Mg4P6ON12 (I-43m) | HSE06 | computed band gap: 5.31 eV